Calculations on cubic strontium chloride (111) on hexagonal molybdenum diselenide (0001) with r2SCAN+rVV10 with HSE06 band edges yield a valence band offset of SrCl$_2$ with respect to MoSe$_2$ of -2.57 eV and a conduction band offset of SrCl$_2$ with respect to MoSe$_2$ of 2.68 eV. Calculations on trigonal MgAl$_2$C$_2$(0001) on orthorhombic dicalcium germanide (100) with r2SCAN+rVV10 with HSE06 band edges yield a valence band offset of MgAl$_2$C$_2$ with respect to Ca$_2$Ge of -0.628 eV and a conduction band offset of MgAl$_2$C$_2$ with respect to Ca$_2$Ge of 1.20 eV. With r2SCAN+rVV10 with HSE06 band edges, we obtain for orthorhombic Sr$_3$As$_4$(010) on trigonal CaMg$_2$Bi$_2$(01$\bar{1}$1), coincidence cell 2 a valence band offset of Sr$_3$As$_4$ with respect to CaMg$_2$Bi$_2$ of -0.663 eV and a conduction band offset of Sr$_3$As$_4$ with respect to CaMg$_2$Bi$_2$ of -0.103 eV. With r2SCAN+rVV10 with HSE06 band edges, we obtain for monoclinic niobium pentoxide (100) on hexagonal BaAgSb(0001), coincidence cell 2 a valence band offset of Nb$_2$O$_5$ with respect to BaAgSb of -4.47 eV and a conduction band offset of Nb$_2$O$_5$ with respect to BaAgSb of -0.716 eV. Calculations on Fm-3m Na2Te(110) on Fm-3m SrO(100), fit 2 with r2SCAN+rVV10 with HSE06 band edges yield a valence band offset of Na$_2$Te with respect to SrO of 0.896 eV and a conduction band offset of Na$_2$Te with respect to SrO of -1.16 eV. Calculations on rhombohedral Ca$_2$AsI(10$\bar{1}$4) on cubic silicon(110), coincidence cell 3 with r2SCAN+rVV10 with HSE06 band edges yield a valence band offset of Ca$_2$AsI with respect to Si of -0.514 eV and a conduction band offset of Ca$_2$AsI with respect to Si of 0.474 eV. Calculations on rhombohedral Bi$_2$Te$_2$S(0001) on cubic silicon(111), coincidence cell 3 with r2SCAN+rVV10 with HSE06 band edges yield a valence band offset of Bi$_2$Te$_2$S with respect to Si of -0.317 eV and a conduction band offset of Bi$_2$Te$_2$S with respect to Si of -1.20 eV. With r2SCAN+rVV10 with HSE06 band edges, we obtain for tetragonal copper zinc germanium sulfide (001) on rhombohedral barium hexafluorostannate (10$\bar{1}$0) a valence band offset of Cu$_2$ZnGeS$_4$ with respect to BaSnF$_6$ of 6.10 eV and a conduction band offset of Cu$_2$ZnGeS$_4$ with respect to BaSnF$_6$ of 0.00561 eV. With r2SCAN+rVV10 with HSE06 band edges, we obtain for Immm Na2PtO2(001) on F-43m SiC(110) a valence band offset of Na$_2$PtO$_2$ with respect to SiC of -1.96 eV and a conduction band offset of Na$_2$PtO$_2$ with respect to SiC of -0.999 eV. With r2SCAN+rVV10 with HSE06 band edges, we obtain for F-43m AgI(100) on I41/amd Mg2NF(001) a valence band offset of AgI with respect to Mg$_2$NF of 0.0295 eV and a conduction band offset of AgI with respect to Mg$_2$NF of -1.37 eV. With r2SCAN+rVV10 with HSE06 band edges, we obtain for NaCl-type lithium iodide (100) on cubic silicon(100), coincidence cell 3 a valence band offset of LiI with respect to Si of -2.25 eV and a conduction band offset of LiI with respect to Si of 1.60 eV. With r2SCAN+rVV10 with HSE06 band edges, we obtain for cubic barium fluoride (111) on B1 potassium fluoride (100) a valence band offset of BaF$_2$ with respect to KF of -0.340 eV and a conduction band offset of BaF$_2$ with respect to KF of 0.0949 eV.